vdW-DF2 run on 1T-TaTe2 [No. 164] finished: D(E) averaged from about 0.2 eV below to about 0.2 eV above EF = 0.772 states/eV per atom, ⟨vF⟩ = 3.707 10⁵ m/s
PET-OMat-S (machine-learned potential) run on tetragonal ZrWIr6 [No. 123] finished: formation enthalpy = -0.57 eV atom⁻¹
TPSS run on rhombohedral Cu4Ni2Sn3Sb3 [No. 155] finished: D(E) averaged from about 0.4 eV below to about 0.4 eV above EF = 0.405 states/eV per atom
HISS+SOC run on tetragonal Hg3SeTe2 [No. 119], -0.75% uniaxial strain along [100] finished: mean atomic volume = 32.2 Å³ per atom